Simulation summary

PdAu₄Al (space group Amm2), (0 1 0) slab, 4.0 Å thick; SevenNet-0 (machine-learned potential); E_surf 0.93 J m-2
Au₂Ag₃Zn₆ (space group C2/m), (1 0 0) slab, 12.5 Å thick; optB86b-vdW; calculated energy band gap 0.00 eV